Cu(100) (clean surface), ordered monolayer of the phosphonic acid C11H26NO3P (R-PO(OH)2 → RPO3H* + ½ H2, R = 11-aminoundecyl), 3.94 molecules per nm², 1 per cell / optB88-vdW on rev-vdW-DF2 geometries (remark: not checked against measurements) / reaction energy per molecule relative to the uncoated surface and gas-phase molecules (negative = favorable) -3.09 eV